Calculated properties

Pb2GaNbO6 (space group Fm-3m) / r²SCAN / harmonic average of the effective mass of holes over crystal directions: 0.486 m₀
delafossite InAgO2, +1.12% shear deformation between [1-100] and [11-20] / SCAN+rVV10 (remark: doubtful) / harmonic average of the effective mass of holes over crystal directions: 1.090 m₀
YAgSe2 (space group R-3m) / WC (remark: doubtful) / harmonic average of the effective mass of holes over crystal directions: 0.297 m₀
Ca4SbBr5 (space group C2/m, #12), uniaxial strain ∥ [010]: +3%, transverse dimensions constant / HSE06 (remark: doubtful) / harmonic average of the effective mass of holes over crystal directions: 0.625 m₀
ZrSnPtS6 (space group P3m1, #156), (0001) in-plane biaxial strain of +1%, no out-of-plane cell relaxation / LDA / harmonic average of the effective mass of holes over crystal directions: 2.318 m₀
Na3BrI2 (space group Cc, #9), ordered, space group P1, 56% unlike pairs / PBEsol+D3(BJ) (remark: doubtful) / harmonic average of the effective mass of holes over crystal directions: 2.041 m₀
BaSnHf2O6 (space group Fm-3m) / MS1 / harmonic average of the effective mass of holes over crystal directions: 0.872 m₀
CdHgZn3S5 (space group R3m) / PBEsol / harmonic average of the effective mass of holes over crystal directions: 0.333 m₀
Pb2HgS2Te (space group Cm, #8) / WC (remark: doubtful) / harmonic average of the effective mass of holes over crystal directions: 0.313 m₀
MgCdHg4S6 (space group Cm, #8) / r²SCAN / harmonic average of the effective mass of holes over crystal directions: 0.276 m₀
BeSiSb2 (space group Aem2, #39) / r²SCAN / harmonic average of the effective mass of holes over crystal directions: 0.187 m₀ / energy relative to the I-42d ordering: 27.44 meV per atom
Mg5CdS2Se4 (space group P1, #1) / LDA / harmonic average of the effective mass of holes over crystal directions: 0.494 m₀